First-principles data

Compound  Case  Theory  W-O distance (bond to the leaving group) [Å]
second intermediate in the aqueous cleavage of the W-O bond of WO2(OH)-OWO2OH (a cluster model of WO3) by oxalic acid  3 further explicit waters, etchant at 1 mol/L, a path on which the metal first binds the new group; at this point: with the bond whole and a new group other than water on the metal  B3LYP-D4/C-PCM  1.898